Computed values

## β-quartz germanium(IV) oxide
GGA-PBEsol results
remark: doubtful
ΔE relative to P41212: 62.09 meV atom⁻¹

## MgHgS2 in P-4m2
PBE+D4 results
calculated bandgap: 1.08 eV

## Mn2PCl in P3m1, spins ferromagnetic
PW91 results
net spin moment: 1.58 μB/atom

## MoTiSi<sub>4</sub> in Amm2, -2.4% biaxial strain parallel to (100)
SevenNet-l3i5 (machine-learned potential) results
volume: 14.0 Å³/atom

## titanium monosilicide in Cmmm, input structure: Cmmm, No. 65
GGA-PBE results
remark: doubtful: it includes the strain energy of another functional's geometry
ΔE relative to Pnma: 245.0 meV atom⁻¹

## AgCo in P6<sub>3</sub>/mmc, ferromagnetically ordered
PW91+SOC results
near-Fermi-level density of states (DOS, window half-width ≈ 0.4 eV): 1.101 states/eV per atom
highest spin moment of any atom: 1.842 μB

## ordered Cd<sub>0.5</sub>Hg<sub>0.5</sub>Se in P3m1, -3% biaxial strain parallel to (11-20)
GGA-PBEsol results
strain energy: 10.04 meV atom⁻¹
half-trace of the in-plane stress tensor (compression negative): -1.711 GPa

## zincblende zinc telluride, -3% biaxial strain parallel to (110)
GGA-PBE results
remark: doubtful
mean high-frequency relative permittivity: 9.012
lab value: unstrained ZnTe (cubic, F-43m): electronic permittivity = 7.3 (300 K)